{"formula": "intermetallic Co2CuAg4Al", "sg": "P4mm, #99", "xc": "r²SCAN", "density of states within about 0.4 eV of the Fermi energy [states/eV per atom]": 0.508, "maximum spin magnetic moment on a single atom [μB]": 2.090}
{"formula": "Ga2Al3N3P2", "sg": "R3m, #160", "case": "Ge dopant on an Al site (GeAl) (next to 1 N), substitution level 1/12", "xc": "GGA-PBEsol", "density of states within about 0.4 eV of the Fermi energy [states/eV per atom]": 0.118}
{"formula": "tantalum niobium molybdenum phosphide Ta3Nb2Mo2P7", "sg": "P3m1, #156", "xc": "vdW-DF3-opt1", "density of states within about 0.4 eV of the Fermi energy [states/eV per atom]": 0.345}
{"formula": "zirconium tantalum carbide ZrTa4C3", "sg": "P63/mmc, #194", "case": "Ge dopant on a C site (GeC) (site 1 of 2), Ge doping level: 5.56%", "xc": "r²SCAN", "density of states within about 0.4 eV of the Fermi energy [states/eV per atom]": 0.473}